Simulation summary

am-In2O3, O atom (neighbours In at 2.11 Å (which has 6 O), In at 2.11 Å (6 O), In at 2.16 Å (6 O), In at 2.35 Å (6 O)), defect-free, melt-quenched sample 4; r2SCAN ΔSCF (remark: not checked against measurements; a learned potential made the glass); O 1s BE shift vs. mean O BE of the defect-free film 0.06 eV
(2×2)-O_fcc/Ir(111) at θ_O = 0.25, O atom (in C2H5O; bonded to C, and to Ir of the surface) of reacted Si(OEt)4 (split into C6H15O3Si (on Ir and O) and C2H5O (on Ir)), θ = 0.98 nm⁻²; r2SCAN ΔSCF on r2SCAN+rVV10 geometries (remark: not checked against measurements; other products may be lower); core-level O 1s binding-energy shift (relative to O bonded to C and Si in gaseous Si(OEt)4, after adding the adsorbate-free surface's work function) -2.29 eV; initial-state part of the O 1s shift (relative to O bonded to C and Si in gaseous Si(OEt)4, after adding the adsorbate-free surface's work function) 1.51 eV; final-state (screening) part of the O 1s shift (relative to O bonded to C and Si in gaseous Si(OEt)4, after adding the adsorbate-free surface's work function) -3.80 eV
amorphous oxide of In and Ga in the atomic ratio 1:2, O atom (of a hydroxyl; neighbours In at 2.16 Å (which has 6 O), In at 2.20 Å (5 O), Ga at 2.26 Å (6 O); H at 0.989 Å; 0.99 Å from the defect) at interstitial H (charge +1; as a hydroxyl; nearest metals Ga at 2.3 Å, In at 2.5 Å, In at 2.5 Å, Ga at 2.7 Å and Ga at 2.9 Å); HSE06 ΔSCF on r2SCAN geometries (remark: a learned potential made the glass; without the cell's charged background, about 0.2 eV higher per unit of positive charge); O 1s BE shift vs. mean O BE of the defect-free film 1.20 eV
amorphous In-Ga-Zn oxide (In:Ga:Zn = 10:1:1), O atom (of a hydroxyl; neighbours Ga at 1.99 Å (which has 5 O), In at 2.23 Å (4 O), In at 2.33 Å (6 O); H at 1.033 Å; 1.03 Å from the defect) at an O vacancy holding two H (charge +2; as one H on metal and a hydroxyl; the missing O was bonded to 3 In and 1 Zn; nearest metals In at 1.9 Å, In at 2.3 Å, Zn at 2.6 Å, In at 2.8 Å and In at 3.4 Å); HSE06 ΔSCF on r2SCAN geometries (remark: a learned potential made the glass; without the cell's charged background, about 0.2 eV higher per unit of positive charge); O 1s BE shift vs. mean O BE of the defect-free film 1.28 eV
non-crystalline In–Ga–Zn oxide with [In]:[Ga]:[Zn] = 1:3:6, O atom (neighbours Zn at 1.88 Å (which has 5 O), Ga at 1.89 Å (4 O), Zn at 1.92 Å (4 O); 2.42 Å from the defect) at interstitial H (charge -1; as H on metal; nearest metals Ga at 1.6 Å, Zn at 1.9 Å, Ga at 2.5 Å, Zn at 3.2 Å and Zn at 3.5 Å); HSE06 ΔSCF on r2SCAN geometries (remark: not checked against measurements; a learned potential made the glass; usually not the lowest form at this charge; without the cell's charged background, about 0.2 eV higher per unit of positive charge); O 1s BE shift vs. mean O BE of the defect-free film -0.94 eV
clean Ta(110), O atom (in OH; bonded to H, and to 3 Ta of the surface) of reacted acetic acid (split into C2H3O (on Ta) and OH (on Ta)), θ = 0.81 nm⁻²; r2SCAN ΔSCF on r2SCAN+rVV10 geometries (remark: not checked against measurements; other products may be lower); O 1s CLS with the bare substrate's work function added, vs. gaseous AcOH (O site bonded to H and C) -2.48 eV; initial-state part of the O 1s shift (relative to O bonded to H and C in gaseous AcOH, after adding the adsorbate-free surface's work function) 1.31 eV; final-state (screening) part of the O 1s shift (relative to O bonded to H and C in gaseous AcOH, after adding the adsorbate-free surface's work function) -3.79 eV
cassiterite (stannic oxide), V_{Sn}–H_{i} center, charge -3, atom: O with 1 H at 0.99 Å and 2 Sn at 2.05 to 2.09 Å, 1.0 Å from the defect; r2SCAN ΔSCF (remark: such values missed their lab check); O 1s core-level shift relative to the perfect crystal 0.17 eV; initial-state contribution to the O 1s core-level shift relative to the perfect crystal -0.55 eV; final-state term of the O 1s CLS (referenced to the defect-free bulk) 0.72 eV
non-crystalline In–Ga–Zn oxide with [In]:[Ga]:[Zn] = 4:2:3, O atom (of a hydroxyl; neighbours Zn at 1.94 Å (which has 4 O), In at 2.15 Å (5 O); H at 0.971 Å; 0.97 Å from the defect) at an O vacancy holding two H (charge +2; as one H on metal and a hydroxyl; the missing O was bonded to 1 In, 1 Ga and 2 Zn; nearest metals Ga at 1.8 Å, Zn at 2.1 Å, In at 2.5 Å, Zn at 2.9 Å and Zn at 3.5 Å); r2SCAN ΔSCF (remark: a learned potential made the glass; without the cell's charged background, about 0.2 eV higher per unit of positive charge); O 1s BE shift vs. mean O BE of the defect-free film 2.10 eV
amorphous SiO2 on the (010) surface of β-Ga2O3, mean line of the regular O atoms inside the amorphous SiO2 in a stack; HSE06 ΔSCF (remark: one small model of the interface; includes this model's interface dipole); O 1s XPS chemical shift from the mean line in the interior of the β-Ga2O3 layer 1.02 eV
amorphous Al2O3 between Mo(110) electrodes with 6.2 more O per nm², O atom (bonded to 4 Al at 1.79 to 2.13 Å; 3.4 Å into the amorphous Al2O3 from the electrode's outer plane) in a stack; PBEsol ΔSCF on r2SCAN geometries (remark: atoms' shifts narrowly missed their lab check; one small model of the interface; the stack has a lower, rebuilt form; the shift's zero is unsure by a few tenths of an eV); O 1s binding energy shift relative to the average in amorphous Al2O3 at 3 to 5.5 Å from the metal 0.30 eV; initial-state O 1s binding-energy shift, referenced to the average in the a-Al2O3 at 3–5.5 Å from the metal 0.47 eV; final-state term of ΔE_B(O 1s) relative to the mean line 3–5.5 Å from the metal in a-Al2O3 -0.17 eV
α-cristobalite SiO2(101) with 4.9 single silanols per nm², O atom (bonded to W) of intact adsorbed WOF4, coverage 0.61 per nm²; r2SCAN ΔSCF on r2SCAN+rVV10 geometries (remark: not checked against measurements); O 1s XPS chemical shift referenced to the O atom bonded to W in the free WOF4 molecule -1.44 eV; initial-state contribution to the oxygen 1s chemical shift from oxygen bonded to tungsten in WOF4 vapour -0.61 eV; final-state contribution to the O 1s core-level shift relative to O bonded to W in gas-phase WOF4 -0.83 eV
amorphous InGaZnO4 (cooled at 270 K/ps), O atom (of a hydroxyl; neighbours Ga at 1.93 Å (which has 4 O), In at 2.35 Å (6 O); H at 0.975 Å; 0.97 Å from the defect) at interstitial H (charge +1; as a hydroxyl; nearest metals Ga at 2.4 Å, In at 2.6 Å, In at 2.8 Å, Zn at 2.9 Å and Ga at 3.1 Å); HSE06 ΔSCF on r2SCAN geometries (remark: a learned potential made the glass; without the cell's charged background, about 0.2 eV higher per unit of positive charge); O 1s BE shift vs. mean O BE of the defect-free film 1.96 eV
hydroxylated w-ZnO(0001) with a bridging OH coverage of 5.6 nm⁻², surface O atom (bonded to 4 Zn; 2.1 Å below the surface's top heavy atom; one of 6 alike); PBEsol ΔSCF on r2SCAN+rVV10 geometries (remark: the slab has an unscreened polarization field; the slab's own field lowers the top's lines by roughly 0.2 eV against the substrate's); ΔBE(O 1s) vs. the substrate peak -0.23 eV
metal-insulator-metal stack (amorphous HfO2, TiN(001) electrodes), O atom (bonded to 3 Hf at 2.06 to 2.07 Å; 4.1 Å into the amorphous HfO2 from the electrode's outer plane) in a stack; PBEsol ΔSCF on r2SCAN geometries (remark: atoms' shifts narrowly missed their lab check; one small model of the interface; the stack has a lower, rebuilt form; the shift's zero is unsure by a few tenths of an eV); O 1s binding energy shift relative to the average in amorphous HfO2 at 3 to 5.5 Å from the metal -0.07 eV; initial-state O 1s binding-energy shift, referenced to the average in the a-HfO2 at 3–5.5 Å from the metal -0.06 eV; final-state term of ΔE_B(O 1s) relative to the mean line 3–5.5 Å from the metal in a-HfO2 -0.01 eV
non-crystalline In–Ga–Zn oxide with [In]:[Ga]:[Zn] = 2:1:3, O atom (neighbours Zn at 2.01 Å (which has 4 O), In at 2.14 Å (5 O), In at 2.14 Å (5 O), In at 2.37 Å (5 O)), defect-free, melt-quenched sample 2; LAK ΔSCF on r2SCAN geometries (remark: not checked against measurements; a learned potential made the glass); O 1s BE shift vs. mean O BE of the defect-free film 0.00 eV
clean Mo(110), O atom (bonded to 3 Mo of the surface) of reacted N2O (split into N2 (on Mo) and O (on Mo)), θ = 0.89 nm⁻²; PBEsol ΔSCF on r2SCAN+rVV10 geometries (remark: not checked against measurements; other products may be lower); O 1s XPS chemical shift referenced to O bonded to N in the free N2O molecule after addition of the adsorbate-free surface's work function -6.59 eV
O-terminated TiN(111) (1 ML of O on the sites of the next N layer, with H on one third of the O atoms), O atom (bonded to Ti of the surface) of reacted N2O (split into N2 (with no bond to the surface) and O (on Ti)), θ = 1.08 nm⁻²; r2SCAN ΔSCF on r2SCAN+rVV10 geometries (remark: not checked against measurements; an idealized termination; other products may be lower); O 1s XPS chemical shift referenced to O bonded to N in the free N2O molecule after addition of the adsorbate-free surface's work function -9.13 eV; initial-state contribution to the O 1s core-level shift relative to O bonded to N in gas-phase N2O, with the work function of the adsorbate-free surface added -4.78 eV; final-state component ΔE_final of the O 1s shift from O bonded to N in N2O gas, after addition of the work function of the surface without adsorbate -4.35 eV
amorphous oxide of Ga and Zn in the atomic ratio 2:1, O atom (of a hydroxyl; neighbours Ga at 1.94 Å (which has 5 O), Ga at 2.01 Å (5 O); H at 0.983 Å; 0.98 Å from the defect) at interstitial H (charge +1; as a hydroxyl; nearest metals Ga at 2.4 Å, Ga at 2.5 Å, Zn at 2.8 Å, Zn at 2.9 Å and Zn at 3.3 Å); LAK ΔSCF on r2SCAN geometries (remark: a learned potential made the glass; includes a lasting rearrangement of the glass; without the cell's charged background, about 0.2 eV higher per unit of positive charge); O 1s BE shift vs. mean O BE of the defect-free film 1.27 eV
sapphire (aluminum oxide), Hf_{Al}–H_{i} center, charge 0, atom: O with 3 Al at 1.85 to 1.94 Å and 1 Hf at 2.01 Å, 2.0 Å from the defect; r2SCAN ΔSCF (remark: such values missed their lab check); O 1s core-level shift relative to the perfect crystal 0.02 eV; initial-state contribution to the O 1s core-level shift relative to the perfect crystal 0.22 eV; final-state term of the O 1s CLS (referenced to the defect-free bulk) -0.20 eV
HZO (space group Pc), C_{O}–H_{i} center, polar orthorhombic phase, Hf and Zr in alternate (001) planes, charge -3, on the O site with 2 Hf at 2.13 to 2.25 Å and 2 Zr at 2.13 to 2.26 Å, atom: O with 2 Hf at 2.05 to 2.30 Å, 2 Zr at 2.18 to 2.35 Å and 3 O at 2.47 to 2.52 Å, 2.2 Å from the defect; HSE06 ΔSCF on r2SCAN geometries (remark: such values missed their lab check); O 1s XPS chemical shift vs. the equivalent site in the defect-free crystal -0.57 eV; O 1s XPS chemical shift vs. the mean of all oxygen sites in the defect-free crystal -0.81 eV
non-crystalline In–Ga–Zn oxide with [In]:[Ga]:[Zn] = 1:2:1, O atom (neighbours Ga at 1.87 Å (which has 4 O), In at 2.11 Å (5 O), In at 2.22 Å (6 O), In at 2.58 Å (4 O); 2.07 Å from the defect) at an O vacancy (charge 0; the missing O was bonded to 3 In and 1 Ga; nearest metals In at 1.3 Å, Ga at 2.0 Å, In at 2.4 Å, In at 2.5 Å and Zn at 3.1 Å); r2SCAN ΔSCF (remark: not checked against measurements; a learned potential made the glass); O 1s BE shift vs. mean O BE of the defect-free film 0.24 eV
amorphous Al2O3/amorphous InGaZn4O7 heterostructure, O atom (bonded to 1 H at 0.96 Å and 2 Al at 1.79 to 1.81 Å; bonded to the added H; 4.3 Å into the amorphous Al2O3 from the interface) at an O vacancy with added 2 H (charge +2; 1.4 Å into the amorphous Al2O3 from the interface) in a stack; r2SCAN ΔSCF on HSE06 geometries (remark: atoms' shifts narrowly missed their lab check; one small model of the interface; includes a wider rearrangement of the stack; includes this model's interface dipole); core-level shift (CLS) of O 1s from its mean binding energy inside the pristine (defect-free) amorphous InGaZn4O7 2.39 eV
clean C54 TiSi2(001) surface, O atom (bonded to N, and to Ti of the surface) of intact adsorbed NO, θ = 0.64 nm⁻²; PBEsol ΔSCF on r2SCAN+rVV10 geometries (remark: not checked against measurements; the thin slab distorts; the surface is metastable, as it has a lower form; at best metastable, as a reacted form is lower); ΔE_B(O 1s) relative to O bound to 2 H in H2O(g), with the adsorbate-free work function φ added to the Fermi-referenced E_B -5.00 eV
non-crystalline In–Ga–Zn oxide with [In]:[Ga]:[Zn] = 1:3:2, O atom (neighbours Ga at 1.91 Å (which has 4 O), In at 2.14 Å (5 O), In at 2.14 Å (5 O), Zn at 2.43 Å (4 O); 2.69 Å from the defect) at an O vacancy holding one H (charge -1; as H on metal; the missing O was bonded to 1 In and 2 Ga; nearest metals Ga at 1.5 Å, Ga at 1.7 Å, In at 2.7 Å, Zn at 3.1 Å and In at 3.5 Å); HSE06 ΔSCF on r2SCAN geometries (remark: not checked against measurements; a learned potential made the glass; metals trap two of the electrons, and in HSE06 such forms are almost never as stable as charge +1; without the cell's charged background, about 0.2 eV higher per unit of positive charge); O 1s BE shift vs. mean O BE of the defect-free film -0.64 eV